DFT results

SrHfGe2O6 (space group F-43m) | HSE | theoretical E_g 3.67 eV
Sc6As4SeS (space group C2) | vdW-DF3-opt1 | theoretical E_g 0.00 eV
TiSn2S4Se2 (space group Cm) | CAM-B3LYP | theoretical E_g 3.50 eV
FeMn (space group R-3m) | LDA (VWN) (remark: not the ground state; doubtful) | theoretical E_g 0.00 eV
SrInVF6 (space group P312), lattice fixed to that of CaInVF6 | HSE | theoretical E_g 3.31 eV
C6H8B2O4 (space group P-1) | HSE06+D3(BJ) | theoretical E_g 4.13 eV
La4BiS7 (space group P-4m2) | r2SCAN+SOC | theoretical E_g 0.00 eV
TiZrS2Se2 (space group P-3m1) | vdW-DF-cx (remark: doubtful: the gap is so narrow that the bands may be crossed or inverted) | theoretical E_g 0.09 eV
CS2 (space group P42/mnm) | evGW0@r2SCAN | theoretical E_g 5.83 eV
HgAl8 (space group I4/mmm) | BLYP | theoretical E_g 0.00 eV
Nb6CuAsP (space group P-6), (0001) in-plane biaxial strain of +2.4% | HSE | theoretical E_g 0.00 eV
AlGaIn6N6Sb2 (space group Cm) | HSE | theoretical E_g 0.00 eV
FeCo3Ni2 (space group Amm2) | DFT-LDA | theoretical E_g 0.00 eV
C10H12N2 (space group P21/c), pressurized to 1 GPa | GW (G0W0@r2SCAN) | theoretical E_g 6.30 eV
Hf5Ga3 (space group P63/mcm), +1.6% biaxial strain in the (0001) plane | WC | theoretical E_g 0.00 eV
Zr3HfO8 (space group Pmm2), [100]–[010] shear strain: +1.5% | rev-vdW-DF2 | theoretical E_g 4.10 eV